Simulation summary

FeCo$_3$Pd$_3$ (100) (space group Imm2, no. 44), 5.3 Å thick film | PET-OMat-S (machine-learned potential) | γ$_{surf}$: 1.87 J m-2
CsRbSb2S4(100) (space group C2), 15.8 Å film | optPBE-vdW (remark: doubtful: it includes the strain energy of another functional's geometry) | γ$_{surf}$: 0.28 J m-2
ScHfN$_2$ (11$\bar{2}$0) (space group R$\bar{3}$m, no. 166), 4.8 Å thick film | HSE12s (remark: doubtful: it includes the strain energy of another functional's geometry) | γ$_{surf}$: 3.34 J m-2
HfPt$_2$Au (110) (space group P4/mmm, no. 123), 4.9 Å thick film | r2SCAN+SOC | γ$_{surf}$: 1.38 J m-2
MgCd$_2$HgTe$_4$ (11$\bar{2}$0) (space group R3m, no. 160), 4.6 Å thick film | DFT-HSE06 | γ$_{surf}$: 0.19 J m-2
UHg$_2$ (10$\bar{1}$0) (space group P6/mmm, no. 191), 13.2 Å thick film | DFT-HSE06 (remark: doubtful: it includes the strain energy of another functional's geometry) | γ$_{surf}$: 0.91 J m-2
In2AsSb (space group I-42d), (110) surface, 8.9 Å film | DFT-PBEsol | γ$_{surf}$: 0.48 J m-2
RhNaF6 (space group Fm-3m), (001) face, 4.2 Å film | DFT (LDA) (remark: doubtful: it includes the strain energy of another functional's geometry) | γ$_{surf}$: 0.23 J m-2
MoVC$_2$ (10$\bar{1}$0) (space group P$\bar{3}$m1, no. 164), 5.0 Å thick film | DFT-r2SCAN | γ$_{surf}$: 2.12 J m-2
Ag$_3$Cu$_4$ (100) (space group I4/mmm, no. 139), 5.7 Å thick film | HSE12s (remark: doubtful: it includes the strain energy of another functional's geometry) | γ$_{surf}$: 1.07 J m-2
Hf$_2$NbGa (110) (space group P4/mmm, no. 123), 9.7 Å thick film | HISS (remark: doubtful: it includes the strain energy of another functional's geometry) | γ$_{surf}$: 2.08 J m-2
pyrite-type PbO$_2$ (001), 10.8 Å thick film | DFT-r2SCAN | γ$_{surf}$: 1.11 J m-2